{"formula": "MoSeTe", "sg": "P-6m2, hexagonal", "case": "-2% biaxial strain parallel to (0001)", "xc": "DFT-LDA", "E_strained − E_unstrained [meV atom⁻¹]": 11.27, "mean in-plane stress (negative in compression) [GPa]": -4.310}